First-principles data

- anatase TiO$_{2}$ (I41/amd) doped with Cl on 0.781% of the O sites (4.6×10²⁰ cm⁻³), periodic array of neutral dopants, at the undoped r2SCAN lattice, site symmetry m: DFT (r2SCAN) (remark: not checked against measurements; another form is close in energy, and other methods may prefer it) ⟨d$_{NN}$⟩ around Cl 2.373 Å, shortest Cl nearest-neighbor distance 2.313 Å, maximum Cl–ligand bond length 2.493 Å, displacement of the Cl atom from its ideal lattice site 0.71 Å, mean nearest-neighbour distance at the substitution site in the pristine host 1.951 Å, mean normal strain (ε$_{xx}$ + ε$_{yy}$ + ε$_{zz}$)/3 on freeing the cell 0.135 %